When Ti-site Pd (PdTi) in rutile (TiO2) (charge +1, spin 1/2, about C1 symmetry, nucleus: Ti with 6 O at 1.80 to 2.16 Å, 2.16 Å from the atom with the most spin) is calculated with r²SCAN on HSE06 geometries (remark: not checked against measurements; a lower, rearranged state exists; the sign means little, as η is near 1), the CQ(⁴⁷Ti) is -23.0 MHz. We ran r²SCAN+rVV10 on the reaction Hf(N2H4)* + 4 F* → Hf vacancy + HfF4(N2H4)(g) at a top Hf atom (originally bonded to 6 F; already out on the surface, 6.3 Å from its lattice site) on fluorinated m-HfO2(-111) with 18.3 F/nm² (in a rebuilt form of the surface, 1.31 nm² cell) (remark: not checked against measurements; the surface has many rebuilt forms, and lower ones may exist; the surface is metastable, as it has a lower form) and found that its energy required for desorption of the etch product is 3.10 eV. When an O atom (bonded to 1 S at 1.53 Å and 1 Ga at 1.92 Å with an angle of 131°; bonded to the added S; 3.4 Å into the amorphous InGaZnO4 from the interface) at an O vacancy with added S (charge +6; 2.8 Å into the amorphous InGaZnO4 from the interface) in a stack of amorphous SiO2 on an amorphous InGaZnO4 substrate is calculated with PBEsol ΔSCF on HSE06 geometries (remark: atoms' shifts narrowly missed their lab check; one small model of the interface; includes a wider rearrangement of the stack; an unsure alignment; atoms move off their sites; the passivant doesn't stay bonded at the defect), the O 1s core-level shift with respect to the mean binding energy in the interior of a-InGaZnO4 without the defect is 2.30 eV, the initial-state term of the O 1s XPS chemical shift, measured from the mean peak position within the amorphous InGaZnO4 layer of the model without the defect is 1.68 eV and the O 1s final-state shift, referenced to the mean peak position in the interior of the pristine amorphous InGaZnO4 is 0.62 eV. We ran HISS on Pt on Mg's site in MgO in Fm-3m (net spin 1 μB at charge -1 and 0 μB at charge -2) and found that its mass-weighted lattice relaxation ΔQ between the -1 and -2 charge states is 12.59 amu^½ Å and its maximum displacement of any atom between the q = -1 and q = -2 geometries is 0.84 Å. We ran r²SCAN+rVV10 on a C atom (bonded to 3 H and Si; one of 3 alike) of intact adsorbed SiMe3F on Ir(111) slab with a p(2×2) array of O adatoms in threefold fcc positions (¼ monolayer) (coverage 0.98 per nm²) and found that its C-H bond distance is 1.09 Å, its C-Si bond distance is 1.85 Å and its height z (z = 0 at the top heavy atom of the adsorbate-free surface) is 2.8 Å. We ran PBEsol ΔSCF on r²SCAN+rVV10 geometries on a C atom (in CH4GaO; bonded to 3 H and Ga) of the adsorbed product of the step O-GaMe2* + H2O → O-GaMe(OH)* + CH4 (earlier: GaMe3 binds at O-H and loses Me as CH4) on rutile SnO2(110) hydroxylated to 4.7 terminal OH and 4.7 bridging OH per nm² (coverage 0.78 per nm²) (remark: its lab check passed, but had no case like this; the product may have lower forms) and found that its BE(C 1s) relative to E_vac of the surface prior to adsorption (single-line experimental calibration) is 289.36 eV. When Ga-site Au (AuGa) in monoclinic Ga2O3 (charge -1, spin 1/2, on the Ga site with 6 O at a mean 2.00 Å, about C1 symmetry, nucleus: O with 2 Ga at 1.80 Å and 1 Au at 2.09 Å, 2.09 Å from the atom with the most spin) is calculated with PBEsol on HSE06 geometries, the Fermi contact hyperfine coupling a_iso of ¹⁷O is -77.5 MHz, the ¹⁷O anisotropic hfi parameter (A∥ − a)/2 is -12.8 MHz, the ¹⁷O CQ is 7.51 MHz and the integrated spin magnetization in the atom's Voronoi volume is 0.086 electrons. When HCO* on Mo(110) at an EtCp precoverage of 2.3 nm⁻² (1.75 nm² cell) is calculated with rev-vdW-DF2, the nearest surface Mo distance from adsorbate C is 2.15 Å, the nearest surface Mo distance from adsorbate O is 2.10 Å, the C–H bond length in the adsorbate is 1.11 Å and the C–O bond length in the adsorbate is 1.42 Å.